Computed values

| Crystal | Symmetry | Case | Method | Result |
|---|---|---|---|---|
| trigonal ordered Ga₀.₅Al₀.₅N | P3m1, No. 156 | +2% (11-20) biaxial strain, out-of-plane dimension fixed | PBEsol | mean distance to the closest neighbouring atom 1.935 angstrom; shortest Ga nearest-neighbour distance 1.957 angstrom; longest Ga–neighbour distance in the first coordination sphere 1.994 angstrom |
| trigonal CaMg₂Sb₂ (calcium magnesium antimonide) | P-3m1, No. 164 | +1% (0001) biaxial strain, out-of-plane dimension fixed | PBEsol | mean distance to the closest neighbouring atom 2.942 angstrom; shortest Mg nearest-neighbour distance 2.865 angstrom; longest Mg–neighbour distance in the first coordination sphere 2.917 angstrom |
| NaMoO2 | R-3m | on the lattice of NaCoO2 | PBEsol | mean distance to the closest neighbouring atom 2.095 angstrom; Mo-site bond length averaged over the 6 nearest neighbours 2.084 angstrom |
| tetragonal ordered In₀.₅Ga₀.₅As | P-4m2, No. 115 | in the unit cell of InGaP₂ | PBEsol | mean distance to the closest neighbouring atom 2.417 angstrom; As-site bond length averaged over the 4 nearest neighbours 2.452 angstrom |
| orthorhombic SnHfO₄ (tin hafnium oxide) | Cmmm, No. 65 | in the unit cell of SnGeO₄ | PBEsol | mean distance to the closest neighbouring atom 1.973 angstrom; Hf-site bond length averaged over the 6 nearest neighbours 1.995 angstrom |
| orthorhombic intermetallic CaSn | Cmcm, No. 63 | in the unit cell of BaSn | PBEsol | mean distance to the closest neighbouring atom 3.305 angstrom; Ca-site bond length averaged over the 15 nearest neighbours 4.067 angstrom |
| tetragonal TiTaGe₂ (titanium tantalum germanide) | P4mm, No. 99 | in the unit cell of TiMoGe₂ | PBEsol | mean distance to the closest neighbouring atom 2.660 angstrom; Ta-site bond length averaged over the 10 nearest neighbours 2.720 angstrom |
| tetragonal CsBr₂F | P4/mmm, No. 123 | +3% (001) biaxial strain, out-of-plane dimension fixed | r²SCAN | mean distance to the closest neighbouring atom 2.585 angstrom; shortest F nearest-neighbour distance 2.475 angstrom; longest F–neighbour distance in the first coordination sphere 2.475 angstrom |